crystal; space group; functional; result
stannite Cu₂CdSiTe₄; I4̄2m, #121; HSE06+D3; E_f -0.22 eV atom⁻¹
CuCd2GaTe4; I-42m; r²SCAN; "shear modulus 19 GPa; E 50 GPa"